Computed values

Task: estimate the SCAN result for ordered Sn0.5Si0.5O2 [No. 5] (remark: doubtful: it includes the strain energy of another functional's geometry).
Answer: energy of formation -2.22 eV per atom

Task: estimate the DFT (r2SCAN) result for AgIn intermetallic [No. 6] (+1.6% biaxial (001) strain at constant perpendicular cell length).
Answer: density of states within about 0.2 eV of the Fermi level 0.299 states/eV per atom, energy relative to the unstrained cell 4.673 meV/atom and mean in-plane stress, positive in tension 2.114 GPa

Task: estimate the DFT (LDA) result for SnPtS4 [P-3m1] (remark: without LO-TO splitting).
Answer: top optical phonon 349 cm⁻¹

Task: estimate the PET-MAD-S 1.6 (machine-learned potential) result for ordered In0.6Al0.4P [No. 160].
Answer: shear modulus (Hill average) 35.59 GPa, Young's modulus (Hill average) 91.26 GPa, elastic constant C11 123.5 GPa, elastic constant C12 47.56 GPa, elastic constant C13 37.18 GPa and elastic constant C33 138.0 GPa

Task: estimate the hybrid DFT (HSE06) result for the lithium gallium oxide LiGaO2 [No. 92].
Answer: calculated band gap 5.08 eV
In the lab, LiGaO2 (orthorhombic, Pna21) shows a band gap of 5.6 eV.

Task: estimate the DFT-PBE result for Zn2SSe [P3m1].
Answer: lowest optical phonon at the zone centre (negative if imaginary) 46.06 cm⁻¹

Task: estimate the vdW-DF-C09 result for the lanthanum scandium gallium oxide La2ScGaO6 [No. 225].
Answer: calculated band gap 3.08 eV

Q: What does DFT-PBE give for cubic Cs3AlF6 (uniaxial [111] strain of +2%, laterally clamped)?
A: The energy relative to the unstrained cell is 0.309 meV/atom and the uniaxial stress, positive in tension is 0.576 GPa.

Q: What does DFT (LDA) give for fluorite-type SnO2 (remark: doubtful)?
A: The elastic constant C12 is 68.98 GPa and the Poisson's ratio (Hill average) is 0.358.
In experiments on SnO2 (P42/mnm), the Poisson's ratio is 0.29 (298 K).

Q: What does DFT-PBE give for Au3Bi [Pmmn]?
A: The density of states within about 0.2 eV of the Fermi level is 0.407 states/eV per atom.

Task: estimate the DFT-PBEsol result for PbBiO2Cl [Cmcm].
Answer: static permittivity 26.9

Q: What does DFT-PBEsol give for the silver magnesium nitride AgMgN [No. 194]?
A: The volume is 13.9 Å³ per atom.

Q: What does DFT-PBE give for the barium lead tin oxide Ba2PbSnO6 [No. 12] (remark: doubtful)?
A: The hole mass (harmonic mean over directions) is 1.750 m_e.

Task: estimate the DFT-PBEsol result for In8GeSiO16 [No. 2] (external pressure of 4 GPa).
Answer: longest distance from O to its first shell of neighbours 2.292 Å and change in volume -4.664 %

Task: estimate the HSE06@PBE result for R-Nb2O5.
Answer: calculated smallest direct gap 4.881 eV
In experiments on Nb2O5 (orthorhombic, Pbam), the band gap is 3.5 eV.

Task: estimate the vdW-DF result for MgGeO3 [P4mm] (remark: doubtful).
Answer: hole mass (harmonic mean over directions) 1.206 m_e

Q: What does DFT (LDA) give for TaNb3AsP3 [Cm]?
A: The calculated band gap is 0.00 eV.

Task: estimate the DFT-PBEsol result for a sheet of BiTeCl (-1.6% uniaxial strain along a shortest lattice vector) (remark: without LO-TO splitting).
Answer: top optical phonon 195 cm⁻¹

Task: estimate the DFT-PBEsol result for a free-standing 2D crystal of Bi2Sb2SeTe5 (uniaxial strain ε_xx = +0.75%, x ∥ shortest lattice vector).
Answer: ionization potential 5.19 eV

Task: estimate the DFT (r2SCAN) result for the ruthenium iridium oxide RuIrO4 [No. 14].
Answer: density of states within about 0.4 eV of the Fermi level 0.554 states/eV per atom

Q: What does LAK give for β-Mg3As2?
A: The energy of formation is -0.62 eV per atom.
Experiment gives Mg3As2 (phase not stated) a formation enthalpy of -371.5 kJ/mol (298 K).

Task: estimate the MACE-MPA-0 (machine-learned potential) result for the lanthanum gallium aluminum selenide La2GaAlSe6 [No. 123].
Answer: volume 24.2 Å³ per atom

Task: estimate the SevenNet-l3i5 (machine-learned potential) result for tetragonal Ruddlesden-Popper Sr3Hf2O7 (uniaxially strained by +1% along [110]).
Answer: energy relative to the unstrained cell 0.853 meV/atom and uniaxial stress, positive in tension 1.826 GPa

Task: estimate the DFT-PBE result for B32 LiIn.
Answer: density of states within about 0.2 eV of the Fermi level 0.220 states/eV per atom and mean Fermi velocity 6.411 10⁵ m/s